First-principles data

| Compound | Space group | System | Method | Surface energy [J/m²] |
|---|---|---|---|---|
| Mg2SbN3 | C2/m | (131) surface | r2SCAN meta-GGA | 1.18 |